DFT results

| formula | space group | case | functional | remark | result |
|---|---|---|---|---|---|
| Pd2AuSi4 | R-3m | Al substituting for Si (7-fold site), 1 in 28 | r2SCAN+SOC | doubtful: it includes the strain energy of another functional's geometry | substitution energy -0.8 eV |
| In3RuY2 | P63/mmc | neutral In antisite on the Ru site, 36-atom simulation cell, with respect to the elemental phases | PET-MAD-S 1.6 (machine-learned potential) | - | E_form 0.0 eV |
| Zn3CdGe2Pb2As8 | C2 | - | r2SCAN meta-GGA | - | mass per unit volume 6.033 g/cm3; mean nearest-neighbour (NN) spacing 2.493 Å; unit-cell parameter a 8.337 Å; length of lattice vector b 11.62 Å; c lattice constant 8.338 Å; lattice angle β of the conventional cell 90.00 degrees |
| Ag2AuSn | I-4m2 | - | HISS | - | calculated band gap E_g 0.0 eV |
| AgCu6 | Immm | (110) face, film 6.3 angstroms in thickness | r2SCAN meta-GGA | - | surface energy σ 1.4 J/m^2 |
| Al3Hf6InTi6 | Fmm2 | - | MS-PBEl | - | calculated band gap E_g 0.0 eV |
| CrWN2 | Cm | - | GAM | - | DOS within ~0.4 eV of E_F 0.400 states/eV per atom; largest local spin magnetic moment μ_spin 3.009 Bohr magnetons |
| CGaNb3 | Cmcm | - | optPBE-vdW | - | DOS within ~0.4 eV of E_F 0.458 states/eV per atom |